{"compound": "delafossite AlAuO2", "space_group": "R-3m", "method": "DFT (r2SCAN)", "incompressibility [GPa]": 195}
{"compound": "Ti14Mg5Li3Si2O32", "space_group": "P1", "method": "r2SCAN+U", "incompressibility [GPa]": 141}
{"compound": "Co6WTi", "space_group": "Fm-3m", "method": "DFT (r2SCAN)", "incompressibility [GPa]": 253}
{"compound": "Ti29TaN31", "space_group": "P3m1", "method": "DFT (r2SCAN)", "incompressibility [GPa]": 295}
{"compound": "Nb2TiO3", "space_group": "P4/mmm", "method": "DFT (r2SCAN)", "incompressibility [GPa]": 250}
{"compound": "Rh2AlSi2", "space_group": "P-3m1", "method": "DFT (r2SCAN)", "incompressibility [GPa]": 180}
{"compound": "SnCrF7", "space_group": "P21/c", "method": "DFT (r2SCAN)", "incompressibility [GPa]": 31}
{"compound": "dhcp lanthanum", "space_group": "P63/mmc", "experiment": "bulk modulus 24.5 GPa (isothermal, piston-cylinder compression)", "method": "r2SCAN+rVV10", "incompressibility [GPa]": 23}
{"compound": "Al2NiS4", "space_group": "P-3m1", "method": "r2SCAN+rVV10", "incompressibility [GPa]": 45}
{"compound": "AlZnCu", "space_group": "F-43m", "method": "DFT (r2SCAN)", "incompressibility [GPa]": 98}
{"compound": "Al5Cu2Ni3", "space_group": "P4/mmm", "method": "DFT (r2SCAN)", "incompressibility [GPa]": 160}
{"compound": "In2Ni2O7", "space_group": "Imma", "method": "DFT (r2SCAN)", "incompressibility [GPa]": 221}
{"compound": "Hf2MgON2", "space_group": "P4/nmm", "method": "DFT (r2SCAN)", "incompressibility [GPa]": 240}
{"compound": "BeSn2Si2O7", "space_group": "P-421m", "method": "DFT (r2SCAN)", "incompressibility [GPa]": 86}
{"compound": "TaHfN3", "space_group": "R3c", "method": "DFT (r2SCAN)", "incompressibility [GPa]": 250}
{"compound": "TaSb2", "space_group": "C2/m", "experiment": "bulk modulus 131.2 GPa (monoclinic, third-order Birch-Murnaghan fit, high-pressure synchrotron XRD)", "method": "DFT (r2SCAN)", "incompressibility [GPa]": 109}